Calculated properties

At the r2SCAN+D3(BJ)-ATM level, an atomically thin sheet of ZrSnS3Se in Pmn2_1 (5 layers) shows a cleaving energy of 0.2 J/m2. According to DFT-r2SCAN, the neutral Cu vacancy (4-fold site) in CaCu2Al2 in I4/mmm (30-atom cell, from the pure elements) has a ΔEf of 0.6 eV. At the DFT-HSE06 level, Fe2Pt6Ni in Fmmm shows a density of states N(E) averaged over approximately EF ± 0.4 eV of 0.332 states/eV per atom, a spin polarisation near the Fermi level of -23.28 % and a largest local magnetic moment (spin contribution) of 3.704 μB. At the DFT-HSE06 level, PdPt5AlIn in Immm shows a calculated bandgap energy of 0.0 eV. According to PBEsol+D3, Rb2CdO2(001) in Pbcn (6.3 Å film) has a CBM depth below vacuum of 0.7 eV. According to DFT-r2SCAN, neutral Rh on the Ta site (next to 2 Rh and 12 Ta) in Ta5Rh in Cmmm (36-atom cell) has a mean radial shift ⟨Δr⟩ of the defect's first neighbours (negative if inward) of -0.007 Å and a greatest distance moved by any host atom of 0.123 Å. At the DFT-PBEsol level, Cs2BaI4(010) in C2/m (5.1 Å film) shows a VBM depth below vacuum of 6.1 eV. According to MACE-MPA-0 (machine-learned potential), LaSO(110) in Cmce (10.7 Å film) has a surface energy σ of 0.9 J/m2. At the DFT-HSE06 level, a sheet of HfZrTiS6 shows a calculated largest gap near EF of 1.541 eV and a calculated E_LUMO − E_HOMO of 1.541 eV. At the SevenNet-0 (machine-learned potential) level, Zr3GaO(100) in Cmcm (6.9 Å film) shows a surface energy σ of 1.3 J/m2. According to DFT-HSE06, S substituting for Cl in K4H3Cl in Cmmm (1 in 8) (remark: doubtful) has a largest local magnetic moment (spin contribution) of 0.813 μB. At the optB88-vdW level, La3Ru2Cu4(110) in C2/m (7.8 Å film) shows a surface energy σ of 1.3 J/m2. According to DFT-HSE06, Se substituting for Cu (site 2 of 2) in BaCu3O4 in Cmmm (1 in 12) (remark: doubtful) has a calculated largest gap near EF of 1.940 eV, a calculated E_LUMO − E_HOMO of 1.940 eV, a net spin magnetization integrated over the cell of 3 μB and a largest local magnetic moment (spin contribution) of 0.663 μB. At the DFT-PBEsol level, Sc2ZrN3 in Immm (remark: without LO-TO splitting) shows a highest phonon wavenumber at q = 0 (without LO–TO splitting) of 556 cm-1. According to DFT-PBEsol, the (11-20) surface of KMnSbI6 in P312 (15.1 Å film) (remark: doubtful: the result may have an error that comes from the set-up or the analysis) has a largest local magnetic moment (spin contribution) of 4.444 μB. At the r2SCAN+rVV10 level, Ga replacing Al in AgZn2AlSe4 in I-42m (1 in 5) (remark: doubtful: it includes the strain energy of another functional's geometry) shows a substitutional energy of 0.8 eV. At the DFT-r2SCAN level, Mg2Pb3S3Se2(11-20) in R-3m (6.0 Å film) shows a calculated bandgap energy of 0.5 eV. At the DFT-PBEsol level, Bi replacing Sb in Ca2Au2PSb in P3m1 (1 in 9) (remark: doubtful) shows a density of states N(E) averaged over approximately EF ± 0.4 eV of 0.223 states/eV per atom. According to DFT-r2SCAN, K4MgCdSn2(11-20) in P-6m2 (7.8 Å film) has a CBM depth below vacuum of 2.5 eV. At the DFT-r2SCAN level, Ni replacing Zn in Cu3Zn in P6_3/mmc (1 in 6) shows a substitutional energy of 0.5 eV. According to PET-OMAD-S+D3(BJ) (machine-learned potential), an atomically thin sheet of Hf3Zr2S5Se5 in Cm (1 layer) has a formation energy per atom of -1.3 eV per atom. At the DFT-r2SCAN level, MgZrGa6 in P4/mmm shows a lattice constant a of 5.854 Å and a lattice parameter c of 4.019 Å. At the MACE-MPA-0 (machine-learned potential) level, lithium borocarbide in P6_3/mmc shows a formation energy per atom of -0.4 eV per atom. According to DFT-PBEsol, a (10-10) surface slab of GdPt2In (about 8 Å thick, with Dy for the outermost Gd) has a magnetization M of 1.5 Bohr magnetons per atom. According to DFT-PBEsol, TiVGe(100) in Pnma (6.6 Å film) (remark: doubtful: the cells may be in different spin or electronic states, so their differences needn't come from the stated change) has a surface energy σ of 2.9 J/m2. According to r2SCAN+rVV10, HfTiSnS6 in Cm has a formation energy per atom of -1.3 eV per atom. At the rVV10 level, CdMn2Br6 in P-31m shows an atomic volume of 28 A^3/atom. At the PBEsol+DMFT level, Al replacing Mn in orthorhombic Ca3Mn2O7 in Cmc2_1 (25% Al) (remark: not the ground state) shows a largest long-lived d-shell local moment in the paramagnetic state of 2.895 μB and a max. d-shell μ_inst of 3.116 μB. According to DFT-HSE06, SrNiTeO6 in P312 has a calculated largest gap near EF of 3.305 eV and a calculated E_LUMO − E_HOMO of 3.305 eV. According to DFT-r2SCAN, Sc3HfC2S2 in P3m1 has a lattice constant a of 3.427 Å and a lattice parameter c of 11.95 Å. At the MACE-MPA-0 (machine-learned potential) level, Rb4IrO4 in I4/m (remark: not the ground state) shows a polycrystalline shear modulus in the Voigt-Reuss-Hill approximation of 9.34 GPa, a Young's modulus (Voigt–Reuss–Hill average) of 25.08 GPa, an elastic modulus C11 of 42.16 GPa, an elastic modulus C12 of 15.79 GPa, an elastic modulus C13 of 18.36 GPa and an elastic modulus C33 of 51.45 GPa. According to rev-vdW-DF2, CV2 in P-3m1 has a density of states N(E) averaged over approximately EF ± 0.4 eV of 0.640 states/eV per atom.